DFT results

BaAg2Si2 (112) [I4/mmm, #139] by DFT (PBE) => vacuum work function 3.55 eV
CaLaTa2N4 [P2/m], (001) surface by DFT (PBE) => vacuum work function 3.07 eV
AlB2-type ScB2 [P6/mmm], (10-11) surface by DFT (PBE) => vacuum work function 3.69 eV; vs experiment: ScB2 (P6/mmm): work function = 2.9 eV (Richardson constant 4.6 A/cm2K2)
CaThSi3 (010) [Cmcm, #63] by r2SCAN+rVV10 => vacuum work function 2.26 eV
Ba3Cu6Sn2Sb4 (001) [I4/mmm, #139] by DFT (r2SCAN) => vacuum work function 2.34 eV
Zr2PdH2 [I4/mmm], (112) surface by DFT (PBE) => vacuum work function 3.31 eV
LaRu2 (10-10) [P63/mmc, #194] by DFT (PBE) => vacuum work function 2.59 eV
CoAuSn2 (01-11) [P-3m1, #164], ISPIN = 1 by r2SCAN+rVV10 => vacuum work function 4.57 eV
ThP2 [Pnma], (111) surface by r2SCAN+rVV10 => vacuum work function 3.16 eV
NiFe2As2Te4 (010) [P21/c, #14], ISPIN = 1 by r2SCAN+rVV10 => vacuum work function 4.92 eV
CaRhGe (001) [P4/nmm, #129] by DFT (r2SCAN) => vacuum work function 2.31 eV
B19 VPt (001) [Pmma, #51] by DFT (PBE) => vacuum work function 4.97 eV
HfPtGe (210) [Pnma, #62] by DFT (r2SCAN) => vacuum work function 4.42 eV
fcc Pa (211) by DFT (r2SCAN) => vacuum work function 3.37 eV
BaRh2 (111) [Fd-3m, #227] by DFT (PBE) => vacuum work function 2.13 eV
Ca2AcMg4Ge4 (110) [Immm, #71] by DFT (r2SCAN) => vacuum work function 2.29 eV